DFT results

monoclinic ZnMgSi$_{2}$As$_{4}$ (space group Pc, No. 7) was studied in DFT-LDA, where its E$_{f}$ equals -0.22 eV atom⁻¹.

Within r2SCAN meta-GGA, RbLi2As (space group R-3m) is found to have a calculated energy gap of 0.80 eV.

Within HISS, tetragonal Pd$_{2}$VCd (space group P4/mmm, No. 123) is found to have a calculated energy gap of 0.00 eV.

Within DFT (PBEsol), orthorhombic CdBeSe$_{2}$ (space group Pmc2$_{1}$, No. 26) is found to have an electron effective mass of 0.15 m_0.

monoclinic Sr$_{2}$SiF$_{8}$ (space group C2/m, No. 12) (uniaxial strain ε = +3% along [001]) was studied in HSE06 hybrid DFT (remark: without LO-TO splitting), where its maximum zone-center phonon frequency (no LO-TO splitting) equals 806 cm-1.

Within HSE06 hybrid DFT, AuInAt4 (space group I-4) is found to have a calculated minimum direct band gap of 1.675 eV.

Within PBEsol+DMFT, monoclinic nickel tantalate (NiTa$_{2}$O$_{6}$) (space group C2/m, No. 12) is found to have a largest persistent d-electron local moment in the paramagnet of 1.886 μ_B and a maximum instantaneous local moment of a d shell of 1.921 μ_B.

Within HSE06 hybrid DFT, orthorhombic IrTi$_{5}$ (space group Cmmm, No. 65) (remark: without LO-TO splitting) is found to have a maximum zone-center phonon frequency (no LO-TO splitting) of 275 cm-1.